First-principles data

Within r²SCAN on HSE06 geometries, a Mo interstitial (Mo_i) in baddeleyite-type hafnia (charge +3, spin 1/2, about C1 symmetry, nucleus: Mo with 7 O at 2.03 to 2.29 Å and 1 Hf at 2.50 Å, part of the defect and with the most spin) (remark: not checked against measurements; the sign means little, as η is near 1) is found to have a quadrupole coupling constant e²qQ/h of ⁹⁵Mo of -8.55 MHz.